Simulation summary

r2SCAN + transition-state theory with r2SCAN vibrations gives a lone iridium atom adsorbed on the (210) plane of its own fcc crystal (Ir) (unreconstructed surface) (remark: this method missed its lab check; this ideal face wouldn't be stable in equilibrium) a log10 of the in-plane defect diffusivity perpendicular to [001] in cm²/s at 300 °C of -15.9. RPBE + transition-state theory with r2SCAN vibrations predicts that the Si adatom on Ni/Si-terminated δ-Ni2Si(101) (unreconstructed, termination with the lowest surface energy) (remark: the same calculation in r2SCAN missed its lab check on pure metals' adatoms) has a log10 D$_{defect}$ (cm²/s) at 300 °C, ∥ [010] of -8.6, a log10 [δ_sD_s (cm³/s)] along [010], 100 °C, stoichiometric compound of -24.5, a log10 [δ_sD_s (cm³/s)] along [010], 300 °C, stoichiometric compound of -19.8 and a log10 [δ_sD_s (cm³/s)] along [010], 400 °C, stoichiometric compound of -18.4. RPBE + transition-state theory with r2SCAN vibrations gives a silicon vacancy in molybdenum disilicide (MoSi$_2$) (#139) (remark: the same calculation in r2SCAN missed its lab check on diffusion in compounds) a log₁₀ of the defect's own diffusivity parallel to c (cm²/s, not multiplied by defect concentration) at 300 °C of -11.3. PBEsol + transition-state theory with r2SCAN vibrations gives the Pt vacancy on Si-terminated I4/mmm Pt2Si(110) (ideal cut, lowest-energy termination) (remark: the same calculation in r2SCAN missed its lab check on pure metals' adatoms; may not be converged with the cell's size) a log10 of the in-plane defect diffusivity perpendicular to [-110] in cm²/s at 300 °C of -13.5, a log10(δD_s / cm³ s⁻¹) at 100 °C across [-110], stoichiometric crystal of -35.5, a log10(δD_s / cm³ s⁻¹) at 300 °C across [-110], stoichiometric crystal of -26.6 and a log10(δD_s / cm³ s⁻¹) at 400 °C across [-110], stoichiometric crystal of -24.2.